First-principles data

In3AgZr5 (space group P6_3/mcm, no. 193) (at the r2SCAN equilibrium geometry) was studied in HSE06 + Boltzmann transport with a constant mean free path (remark: the same calculation in r2SCAN missed its lab check; so anisotropic that a polycrystal's value can lie far from the mean), where its apparent Hall density at T = 295 K based on the magnitude of the average RH equals 4.45 ×10²² cm⁻³ and its Hall-effect mobility at 295 K per nm of carrier mean free path equals 0.742 cm²/Vs.
TiOsSi (space group Ima2) (r2SCAN structure, axes c < a < b) was studied in LAK + Boltzmann transport with a constant mean free path (remark: the same calculation in r2SCAN missed its lab check; so anisotropic that a polycrystal's value can lie far from the mean), where its apparent Hall density at T = 295 K based on the magnitude of the average RH equals 4.49 ×10²² cm⁻³ and its Hall-effect mobility at 295 K per nm of carrier mean free path equals 0.356 cm²/Vs.
Within LAK + Boltzmann transport with a constant mean free path, Ni4Nb5P4 (space group I4/m, no. 87) (at the r2SCAN equilibrium geometry) (remark: the same calculation in r2SCAN missed its lab check) is found to have an apparent Hall density at T = 295 K based on the magnitude of the average RH of 2.86 ×10²² cm⁻³ and a Hall-effect mobility at 295 K per nm of carrier mean free path of 0.927 cm²/Vs.
Within HSE06 + Boltzmann transport with a constant mean free path, Ru4LaB4 (space group P4_2/n, no. 86) (at the r2SCAN equilibrium geometry) (remark: the same calculation in r2SCAN missed its lab check) is found to have an apparent Hall density at T = 295 K based on the magnitude of the average RH of 0.947 ×10²² cm⁻³ and a Hall-effect mobility at 295 K per nm of carrier mean free path of 3.38 cm²/Vs.
Within LAK + Boltzmann transport with a constant mean free path, Pd3SrO4 (space group Pm-3n, no. 223) (at the r2SCAN equilibrium geometry) (remark: the same calculation in r2SCAN missed its lab check; it has a gap, or nearly one, in some functional, so may be no metal) is found to have an apparent Hall density at T = 295 K based on the magnitude of the average RH of 0.270 ×10²² cm⁻³ and a Hall-effect mobility at 295 K per nm of carrier mean free path of 1.73 cm²/Vs.
Nb4BaO6 (space group P4/mmm, no. 123) (at the r2SCAN equilibrium geometry) was studied in r2SCAN+SOC + Boltzmann transport with a constant mean free path (remark: the same calculation in r2SCAN missed its lab check), where its apparent Hall density at T = 295 K based on the magnitude of the average RH equals 8.23 ×10²² cm⁻³ and its Hall-effect mobility at 295 K per nm of carrier mean free path equals 0.309 cm²/Vs.
Al12Re (space group Im-3, no. 204) (at the r2SCAN equilibrium geometry) was studied in PBEsol + Boltzmann transport with a constant mean free path (remark: the same calculation in r2SCAN missed its lab check), where its apparent Hall density at T = 295 K based on the magnitude of the average RH equals 0.730 ×10²² cm⁻³ and its Hall-effect mobility at 295 K per nm of carrier mean free path equals 3.70 cm²/Vs.
Within r2SCAN + Boltzmann transport with a constant mean free path, SnNi2Li (space group Fm-3m, no. 225) (at the r2SCAN equilibrium geometry) (remark: this method missed its lab check; the lattice has imaginary phonons at 295 K in one or more functionals; the bands' parts of the mean Hall coefficient nearly cancel, so unequal scattering could change even its sign) is found to have an apparent Hall density at T = 295 K based on the magnitude of the average RH of 62.3 ×10²² cm⁻³ and a Hall-effect mobility at 295 K per nm of carrier mean free path of 0.137 cm²/Vs.